inverse spinel Zn2SnO4 in Imma, interstitial F
functional: r²SCAN
volume change on inserting one F atom: 8.3 Å^3
change in the cell's net magnetic moment due to a single fluorine interstitial: 1 Bohr magnetons

GaAl3O6 in R-3, F interstitial (F_{i})
functional: r²SCAN
volume change on inserting one F atom: 10.8 Å^3
change in the cell's net magnetic moment due to a single fluorine interstitial: 1 Bohr magnetons

Ni5Ge2 in P6_3cm, F interstitial (F_{i})
functional: r²SCAN
volume change on inserting one F atom: 9.4 Å^3
change in the cell's net magnetic moment due to a single fluorine interstitial: 0.00 Bohr magnetons

Ca2Nd2FeNb3O14 in P2/c, interstitial F
functional: r2SCAN+U
remark: with one O atom pushed out of its site
volume change on inserting one F atom: -4.9 Å^3

Ni3Si4 in R-3m, F interstitial (F_{i})
functional: r²SCAN
volume change on inserting one F atom: 14.4 Å^3
change in the cell's net magnetic moment due to a single fluorine interstitial: 0.00 Bohr magnetons

MgRu2O6 in P42/mnm, interstitial F
functional: r²SCAN
remark: with one O atom pushed out of its site
volume change on inserting one F atom: 8.6 Å^3

ScHf5N4 in C2/m, F interstitial (F_{i})
functional: r²SCAN
volume change on inserting one F atom: 3.3 Å^3
change in the cell's net magnetic moment due to a single fluorine interstitial: 0.00 Bohr magnetons

MgB7 in Imma, interstitial F
functional: r²SCAN
volume change on inserting one F atom: 10.1 Å^3
change in the cell's net magnetic moment due to a single fluorine interstitial: 0.00 Bohr magnetons